First-principles data

r²SCAN run on Ag6InSb (No. 25) finished: average volume of silver atoms by Bader partitioning = 18.2 Å^3, average volume of indium atoms by Bader partitioning = 19.0 Å^3, average volume of antimony atoms by Bader partitioning = 22.9 Å^3
r²SCAN run on TiNi4P2 (No. 136) finished: ΔE_f = -0.72 eV atom⁻¹
r²SCAN run on Nb4V2Zn3C3 (No. 15) finished: mean atoms-in-molecules (AIM) charge on Nb = 1.29 e, mean atoms-in-molecules (AIM) charge on V = 1.19 e, mean atoms-in-molecules (AIM) charge on Zn = -0.64 e, mean atoms-in-molecules (AIM) charge on C = -1.87 e
r²SCAN run on Rb3PuV2O8 (No. 164) finished: magnetisation μ_0M = 0.23 T
r²SCAN+rVV10 shifted to the HSE06 gap run on Li2Pb3Se4 (No. 12) finished: calculated onset–gap separation (E_onset − E_gap) = 0.13 eV, photon energy at which the direct absorption coefficient reaches 10 μm⁻¹ = 2.04 eV, direct contribution to the absorption coefficient at 589 nm = 11 per μm, ideal solar cell efficiency for a 0.5 μm thick absorber with direct absorption only = 27.6 %
r²SCAN run on HfMoAl (Pnma) finished: ħω_p (intraband, unscreened) = 3.56 eV, minimum unscreened ħω_p over polarizations = 2.69 eV, ħω of the lowest plasmon = 18.46 eV, solar absorptance at zero transmittance = 44 %, visible transmittance T_vis at a film thickness of 10 nm = 22 %, width of the hyperbolic region = 0.00 eV
r²SCAN run on Zr3TiSi4 (No. 6) finished: second-order elastic constant C46 = -2.0 GPa
r²SCAN+rVV10 run on BaSrPI (No. 160) finished: cell volume per atom = 36.9 Å³ per atom